First-principles data

adsorbed Al(CH3)ClI splitting into adsorbed AlClI and CH3 on θ-CuAl2(101) (Al/Cu-terminated) by harmonic transition-state theory on optB88-vdW//rev-vdW-DF2 (remark: the same calculation in rev-vdW-DF2 missed its lab check on barriers) => log10 of the forward rate constant in s⁻¹ at 200 °C 6.4, log10 of the forward rate constant in s⁻¹ at 300 °C 7.4, log10 of the forward rate constant in s⁻¹ at 400 °C 8.1, base-10 logarithm of the per-site reverse rate constant in s⁻¹ at 300 °C and unit coverages 9.0, base-10 logarithm of the reactive sticking coefficient at 300 °C 0.0
elementary step HI_ad → H_ad + I_ad on the Ru(0001) surface in the presence of 6.9 coadsorbed CH3 per nm², A = 1.02 nm² by harmonic transition-state theory on optB88-vdW//rev-vdW-DF2 (remark: the same calculation in rev-vdW-DF2 missed its lab check on clean surfaces' barriers; the saddle has no imaginary mode on a rigid slab; the saddle is mainly another motion than the bond's breaking) => log10 of the forward rate constant in s⁻¹ at 200 °C 9.7, log10 of the forward rate constant in s⁻¹ at 300 °C 10.0, log10 of the forward rate constant in s⁻¹ at 400 °C 10.2, base-10 logarithm of the per-site reverse rate constant in s⁻¹ at 300 °C and unit coverages -7.0
the reaction Ni(CH3CH(CH3)NC(CH3)NC(CH3)CH3)* → Ni* + CH3CH(CH3)NC(CH3)NC(CH3)CH3* on Al-terminated NiAl(100) by harmonic transition-state theory on r²SCAN+rVV10//rev-vdW-DF2 (remark: the same calculation in rev-vdW-DF2 missed its lab check on barriers; an earlier saddle may be higher) => log10 of the forward rate constant in s⁻¹ at 200 °C -1.1, log10 of the forward rate constant in s⁻¹ at 300 °C 1.2, log10 of the forward rate constant in s⁻¹ at 400 °C 2.9, base-10 logarithm of the per-site reverse rate constant in s⁻¹ at 300 °C and unit coverages 0.3
dissociation of MoBr4* into MoBr3* and Br* on Si-terminated hexagonal MoSi2(10-11) by harmonic transition-state theory on RPBE//rev-vdW-DF2 (remark: the surface itself rearranges; it probably has a faster way to split) => log10 of the forward rate constant in s⁻¹ at 200 °C 11.7, log10 of the forward rate constant in s⁻¹ at 300 °C 11.9, log10 of the forward rate constant in s⁻¹ at 400 °C 12.0, base-10 logarithm of the per-site reverse rate constant in s⁻¹ at 300 °C and unit coverages 6.9, base-10 logarithm of the reactive sticking coefficient at 300 °C 0.0
TaI5(ads) → TaI4(ads) + I(ads) on Si-terminated TaSi2(10-12) at an I precoverage of 6.5 nm⁻², A = 1.53 nm² by harmonic transition-state theory on RPBE//rev-vdW-DF2 (remark: the surface itself rearranges; an adsorbed state may be short-lived; it may split as it lands; the search may have missed a lower arrangement of the layer; the barrier may be too low, as DFT didn't follow the whole path; may be too fast, as any rise to the separated fragments isn't counted; the reactant is unbound in this method, so this means little) => log10 of the forward rate constant in s⁻¹ at 200 °C 1.7, log10 of the forward rate constant in s⁻¹ at 300 °C 3.7, log10 of the forward rate constant in s⁻¹ at 400 °C 5.1
the reaction Al(N(CH3)2)3* → Al(N(CH3)2)2* + N(CH3)2* on Al-terminated RuAl(100) precovered with 11.2 F per nm², 1.61 nm² cell by harmonic transition-state theory on r²SCAN+rVV10//rev-vdW-DF2 (remark: the same calculation in rev-vdW-DF2 missed its lab check on clean surfaces' barriers; the layer rearranges into a higher form than its reference, and a lower one may exist; the barrier may be too high, as the path starts above the reactants' lowest state; the search may have missed a lower arrangement of the layer; may be too fast, as any rise to the separated fragments isn't counted) => log10 of the forward rate constant in s⁻¹ at 200 °C -0.3, log10 of the forward rate constant in s⁻¹ at 300 °C 2.4, log10 of the forward rate constant in s⁻¹ at 400 °C 4.4
reaction N2H4* → 2 NH2* on Ir(111) precovered with 1.2 (EtCp) per nm², A = 1.61 nm² by harmonic transition-state theory on RPBE//rev-vdW-DF2 => log10 of the forward rate constant in s⁻¹ at 200 °C 8.3, log10 of the forward rate constant in s⁻¹ at 300 °C 8.9, log10 of the forward rate constant in s⁻¹ at 400 °C 9.4, base-10 logarithm of the per-site reverse rate constant in s⁻¹ at 300 °C and unit coverages 2.3
the reaction WCl6* + BH2* → WCl5* + BH2Cl* on W(110) by harmonic transition-state theory on RPBE//rev-vdW-DF2 (remark: only an estimate, as no saddle converged; further bonds break past the saddle) => lg(kf/s⁻¹) at 200 °C, site-normalised, unit coverages 12.2, lg(kf/s⁻¹) at 300 °C, site-normalised, unit coverages 12.3, lg(kf/s⁻¹) at 400 °C, site-normalised, unit coverages 12.3, base-10 logarithm of the per-site reverse rate constant in s⁻¹ at 300 °C and unit coverages -7.7